Ge(111), with one H on each top Ge atom, etch step (*Ge)GeCl3 + H(g) → *Ge• + GeHCl3(g) (H• breaking the last Ge-Ge back bond), 1.25 nm² cell by r2SCAN+rVV10 (remark: not checked against measurements) => adsorption energy before reaction (negative if bound) -0.05 eV, reaction energy (from the separated reactants to the separated products, at the best site found) -0.65 eV
Si(110), with one F on each top Si atom, etch step (*Si)(*SiF)2SiF + F2(g) → (*Si)(*SiF)SiF2 + *SiF2 (F2 breaking the Si-Si chain bond), 1.25 nm² cell by HSE06-D3(BJ)//r2SCAN+rVV10 with a ωB97M-V cluster correction (remark: not checked against measurements) => adsorption energy before reaction (negative if bound) -0.08 eV
F-covered α-cristobalite SiO2(101), 4.9 F per nm², etch step (*O)2SiF2 + F(g) → (*O)SiF3 + *O• (F• breaking the Si-O back bond, from the Si side; once the site has reacted with 1 HF), in-plane supercell area: 1.63 nm2 by ωB97M-V//r2SCAN+rVV10 with a CCSD(T) cluster correction (remark: not checked against measurements; a structure isn't fully relaxed) => adsorption energy before reaction (negative if bound) 0.07 eV
fluorine-passivated α-Al2O3(0001) with 10.2 fluorine atoms per nm², ligand transfer F* + GaCl3 → Cl* + GaFCl2, which hands Cl to a top Al atom (originally bonded to 2 O and 2 F), in-plane supercell area: 1.37 nm2 by ωB97M-V//r2SCAN+rVV10 (remark: not checked against measurements; the starting site has a lower form) => adsorption energy before reaction (negative if bound) -1.12 eV, reaction energy (from the separated reactants to the separated products) 0.54 eV, reaction energy (from the separated reactants to the adsorbed products, before desorption) -0.91 eV, desorption energy of the gaseous product 1.45 eV
β-Si3N4(0001) with 6.0 NH2 and 6.0 NH per nm², etch step (*N)2Si(OH)2 + H3PO4(g) → (*N)Si(OH)2(OPO(OH)2)···*NH (H3PO4 adding across the Si-N back bond; once the site has reacted with 1 H2O; the site also has a dative bond to *NH2), 1.50 nm² cell by ωB97M-V//r2SCAN+rVV10 (remark: not checked against measurements; a proton is already shared or passed in the adsorbed state) => adsorption energy before reaction (negative if bound) -1.46 eV
bare GaAs(111)B surface in its (2×2) phase, reaction CBr4(g) → CBr3* + Br* (dissociative adsorption) at two atoms of one trimer (bare As and bare As), 1.66 nm² simulation cell by RPBE//r2SCAN+rVV10 (remark: not checked against measurements) => adsorption energy before reaction (negative if bound) 0.08 eV, reaction energy (from the separated reactants to the product) 0.37 eV